Simulation summary

Within DFT-HSE06, the Pd_Ag defect (14-fold site) in Mg4Au2Ag3 (P-3m1, trigonal) (on 1 of 12 sublattice sites) is found to have a ΔE_sub of -0.86 eV. Within DFT-PBEsol, the (010) Ta2NiGe surface (P21/m, monoclinic) (7.2 Å thick) is found to have an electronic density of states near the Fermi level (within about 0.2 eV) of 0.891 states/eV per atom.